Calculated properties

[transition-state theory on ωB97M-V//r²SCAN+rVV10] a-SiO2 (4.1 OH/nm²), reaction O-H* + Hf(MeCp)2Me(OMe) → O-Hf(MeCp)2(OMe)* + CH4 (Hf(MeCp)2Me(OMe) = methoxo(methyl)bis(methylcyclopentadienyl)hafnium), surface cell area 1.45 nm², p = 10 Pa (remark: r2SCAN+rVV10 missed its lab check on sticking probabilities; a lower path may exist; one patch of a glass that a learned potential made; the reference surface relaxed to a lower form; the slab has a lower form; with estimated vibrations): log10 of the net rate per site in s⁻¹ at 150 °C, for this reaction in the absence of competing ones = 1.3, log10 of the net rate per site in s⁻¹ at 250 °C, for this reaction in the absence of competing ones = 2.1, log10 of the net rate per site in s⁻¹ at 350 °C, for this reaction in the absence of competing ones = 1.2, log10 of the net rate per site in s⁻¹ at 450 °C, for this reaction in the absence of competing ones = 0.6